We ran rev-vdW-DF2 on atomic C adsorbed on Rh(111) precovered with 6.0 N per nm² (1.01 nm² cell) (remark: the layer has a lower arrangement that the search missed) and found that its shortest interfacial C–Rh bond, adsorbate C to surface Rh is 1.83 Å.